Calculated properties

Calculations on WAlO₄ [C2/m, #12] (-0.5% biaxial strain in the (010) plane) with DFT (PBEsol) yield a calculated energy gap of 1.09 eV.
With HSE06 hybrid DFT, we obtain for Rh₂CuSn [Fm3̄m, #225] (on the lattice of Rh2CuGe) a calculated energy gap of 0.00 eV.
Calculations on TaW₄ [R3̄m, #166] (+2% biaxial strain in the (11-20) plane, other dimensions held) with HISS yield a calculated energy gap of 0.00 eV.
Calculations on SnPtS₂Te₂ [P2/m, #10] with HSE12s yield a calculated energy gap of 0.63 eV.
Calculations on ordered MgS₀.₂₅Se₀.₇₅ [Pm3̄m, #221] (+1.6% uniaxial strain along [110], other dimensions held) with DSH yield a calculated energy gap of 2.97 eV.
Calculations on Pt₃C [R3̄c, #167] with DFT (PBEsol) yield a calculated energy gap of 0.00 eV.
Calculations on In₃AlP₃As [Cm, #8] (on the lattice of In3AlP3Sb) with HISS yield a calculated energy gap of 1.68 eV.
With HISS, we obtain for CH₄ [C2/c, #15] a calculated energy gap of 10.17 eV.
Calculations on TiTa2Nb2 [C2/m] with HSE06 hybrid DFT yield a calculated energy gap of 0.00 eV.
With SCAN, we obtain for NaYW₂O₈ [I4̄, #82] a calculated energy gap of 4.36 eV.
With r2SCAN meta-GGA, we obtain for La₂Pt₂Mg [C2/m, #12] a calculated energy gap of 0.00 eV.
Calculations on TaNb₂Ru [F4̄3m, #216] with HSEsol yield a calculated energy gap of 0.00 eV.